Simulation summary

We ran transition-state theory on optB88-vdW//r2SCAN+rVV10 on the reaction O-H* + HfCl4 → O-HfCl3* + HCl at a full inhibitor layer of trichloro(propyl)silane (bound by Si(nPr)Cl3 + H* → SiC3H7Cl2* + HCl; 2.5 per nm²), less one molecule per cell, on amorphous HfO2 with 6.7×10¹⁴ OH/cm² (1.19 nm² cell, gas at 10 Pa) (remark: not checked against measurements; one patch of a glass that a learned potential made; with estimated vibrations) and found that its log10 of the net rate per site in s⁻¹, ignoring competing reactions (150 °C) is 2.7, its log10 of the net rate per site in s⁻¹, ignoring competing reactions (250 °C) is 4.0 and its log10 of the net rate per site in s⁻¹, ignoring competing reactions (350 °C) is 4.1.
When the reaction C5H9O* → C4H9* + CO* at a full inhibitor layer of pivalic acid (bound by tBuCOOH → C5H9O* + O* + ½ H2; 2.6 per nm²) on Mo(110) (clean surface) (1.54 nm² cell) is calculated with transition-state theory on rev-vdW-DF2//r2SCAN+rVV10 (remark: r2SCAN+rVV10 missed its lab check on layers' densities and losses; faster ways of decomposing weren't searched; the product can fall back, so it assumes a further step that takes 1 s; the products may lie far above their lowest places; with estimated vibrations), the log10 of the net rate per site in s⁻¹, ignoring competing reactions (150 °C) is -17.9, the log10 of the net rate per site in s⁻¹, ignoring competing reactions (250 °C) is -14.5, the log10 of the net rate per site in s⁻¹, ignoring competing reactions (350 °C) is -12.2 and the log10 of the net rate per site in s⁻¹, ignoring competing reactions (450 °C) is -10.6.